Computed values

formula; symmetry; functional; remark; enthalpy of mixing ΔH_mix from the P-62m end members ScRuSi and ScFeSi [meV atom⁻¹]
Sc3Fe2RuSi3; Amm2, #38; OFR2; doubtful: it includes the strain energy of another functional's geometry; 0.202